CaMnAlIn2 (P4/mmm) was studied in DFT-HSE06 (remark: not the ground state; doubtful), where its computed band gap equals 0.00 eV. PtAgRu6 (P2/m) was studied in DFT-HSE06, where its computed band gap equals 0.00 eV. Ge2Si (I4/mmm) (initialized in the MoSi2-type phase) was studied in DFT-HSE06, where its computed band gap equals 0.00 eV. Within vdW-DF2, InGa6As7 (R3m) is found to have a computed band gap of 0.00 eV.